Cs2UO2Br4 in C2/m by BEEF-vdW (remark: without LO-TO splitting) -> top zone-centre optical mode 900 cm^-1
NiFe3Si4 in R3, under an applied pressure of 2.5 GPa by GAM -> mean atomic volume 10.4 Å³/atom
tetragonal TiCaO3 perovskite, uniaxially strained by +1.5% along [110] by HSE (remark: doubtful) -> electron effective mass m* 0.77 m0
NiNbGe2 in P4/nmm, spins alternating (100) planes by r²SCAN (remark: doubtful: the average over energy may be far from the value at the Fermi level itself, and can even change the other way) -> DOS near E_F (about ±0.4 eV) 0.586 states/eV per atom
CsO2Cl in Cmcm, -3% biaxial strain parallel to (100) by mTASK -> electron effective mass m* 1.05 m0
PbBa2S3 in P-3m1, P-3m1 ordering, 17% unlike pairs by HSE -> heat of formation -1.70 eV per atom
ordered CdSe0.8Te0.2 in R3m by PET-MAD-S 1.6 (machine-learned potential) -> shear modulus (VRH average) 15.04 GPa, Hill-averaged Young's modulus 40.59 GPa, C11 68.88 GPa, C12 34.03 GPa, C13 31.05 GPa, C33 73.55 GPa
SnCoCuAg in Pmmm by r²SCAN+rVV10 -> mean atomic volume 14.6 Å³/atom
Ir4W in I4/m by DFT-LDA -> DOS near E_F (about ±0.2 eV) 0.838 states/eV per atom
Sr2VPtO6 in Fm-3m by GGA-PBEsol (remark: doubtful) -> DOS near E_F (about ±0.2 eV) 0.626 states/eV per atom
Ga2Mn in I4/mmm by PET-OMat-S (machine-learned potential) -> mean atomic volume 13.7 Å³/atom
InBa2P2 in Cmc2_1, +1% biaxial strain parallel to (001) by MVS (remark: doubtful) -> DOS near E_F (about ±0.2 eV) 0.288 states/eV per atom
NiCr4InSe8 in F-43m by PET-OMat-S (machine-learned potential) -> shear modulus (VRH average) 24.39 GPa, Hill-averaged Young's modulus 65.18 GPa, C11 96.74 GPa, C12 51.12 GPa, C44 25.50 GPa, VRH Poisson's ratio 0.336
Co4Si in I4/m, spins alternating (001) planes by r²SCAN -> net magnetic moment μ 0.00 μB/atom
Hf2CrSi2 in C2/m, spins ferromagnetic by MS1 -> calculated band-gap energy 0.00 eV
KCoF3 in P4/mmm, +1.5% uniaxial strain along [001] by DFT-LDA -> net magnetic moment μ 0.00 μB/atom